[r2SCAN+rVV10] Cs8SI3Cl3 in R-3m: calculated Eg^dir (with SOC) = 2.19 eV
[r2SCAN+rVV10] RbInICl in R3m: calculated Eg^dir (with SOC) = 2.87 eV